Simulation summary

r2SCAN on r2SCAN+rVV10 geometries predicts that Ru-doped 2H-MoS2 (P63/mmc) with 4.17% of Mo sites substituted (7.7×10²⁰ cm⁻³) (bulk layered, fixed cell of the undoped crystal (r2SCAN+rVV10), periodic neutral dopants, C2v site, SOC excluded) (remark: not checked against measurements; another form is close in energy, and other methods may prefer it) has a K conduction valley energy referenced to the CBM in the undoped host of 0.065 eV and a change in the K-point conduction valley energy measured from the band edge due to doping of -0.024 eV.

LAK on r2SCAN+rVV10 geometries predicts that Nb-doped 2H-MoTe2 (P63/mmc) with 2% of Mo sites substituted (2.6×10²⁰ cm⁻³) (bulk layered compound, periodic impurities in the neutral charge state, lattice vectors from r2SCAN+rVV10 before doping, SOC off) (remark: not checked against measurements) has a K conduction valley energy referenced to the CBM in the undoped host of 0.171 eV, a change in the K-point conduction valley energy measured from the band edge due to doping of 0.005 eV, a depth of the K hole valley below the top of the valence band in the undoped host of 0.025 eV and a Δ(E_VBM − E_K) of the valence valley at K on doping of -0.008 eV.

r2SCAN on r2SCAN+rVV10 geometries gives 2H-MoTe2 (P63/mmc) with F on 6.25% of the Te sites (1.6×10²¹ cm⁻³) (bulk layered crystal, periodic array of neutral dopants, at the undoped r2SCAN+rVV10 lattice, site symmetry 3m, no spin-orbit coupling) (remark: not checked against measurements; another form is close in energy, and other methods may prefer it) a K conduction valley energy referenced to the CBM in the undoped host of 0.139 eV and a depth of the K hole valley below the top of the valence band in the undoped host of 0.071 eV.